Simulation summary

* SrMgCo2Si2 (space group P-3m1, No. 164): r2SCAN+rVV10 net magnetic moment μ 0.18 μ_B/atom
* Na2S2O5 (space group P21/m, No. 11): hybrid DFT (HSE06) calculated band gap 4.63 eV
* Mg2ScPd3 (space group P4/mmm, No. 123): RPA@r2SCAN enthalpy of formation -0.81 eV/atom
* ZrScAu2 (space group P4mm, No. 99): r2SCAN-L DOS within ~0.4 eV of EF 0.889 states/eV per atom
* Y4AsP2Te (space group Cmmm, No. 65): MACE-MPA-0 (machine-learned potential) modulus of rigidity (Hill average) 52.98 GPa, E_Hill 129.8 GPa, ν_VRH 0.225, longitudinal wave velocity of the polycrystalline aggregate 5.379 km s⁻¹, S-wave velocity of the polycrystalline material 3.203 km s⁻¹, ΘD (elastic) 361.4 K
* cubic CaZrF6 (space group Fm-3m), +2.4% biaxial strain in the (001) plane: DFT (r2SCAN) E_strain 10.62 meV/atom, avg. in-plane stress (+ = tension) 3.361 GPa
* YPd (space group Cmcm), +2.4% uniaxial strain along [010]: vdW-DF (remark: without LO-TO splitting) top zone-centre optical mode 148 cm-1
* MgScCuZn (space group F-43m, No. 216): PET-MAD-S 1.6 (machine-learned potential) B0 75 GPa
* Rb2AuCl (space group Cmcm), -2.4% uniaxial strain along [010]: DFT (r2SCAN) calculated band gap 0.74 eV
* ZrPtPd2 (space group P4/mmm, No. 123): DFT (r2SCAN) enthalpy of formation -0.95 eV/atom
* HfNiP (space group P-6m2): RPA@r2SCAN enthalpy of formation -1.03 eV/atom
* Y3LuCo4 (space group Cm, No. 8), at a pressure of 5 GPa: HSEsol (remark: doubtful: it relaxed to a cell whose proportions differ from the given one's by over 8%) mean atomic volume 17.8 A^3/atom
* D022 VPt3, +1% (100) biaxial strain: PBEsol+DMFT maximum long-time d-shell magnetic moment in the paramagnetic phase 0.676 μB, largest equal-time local magnetic moment of any d shell 1.984 μB, mass enhancement m*/m 1.419
* MgPb2I6 (space group C2/m), +3% uniaxial strain along [010]: rVV10 (remark: without LO-TO splitting) top zone-centre optical mode 206 cm-1
* V2Ta3 (space group R-3m, No. 166): DFT (r2SCAN) ρ0 × λ (∥ c) 5.624 10⁻¹⁶ Ω m²
* Sc4Se3STe2 (space group C2, No. 5): hybrid DFT (HSE06) mean atomic volume 26.5 A^3/atom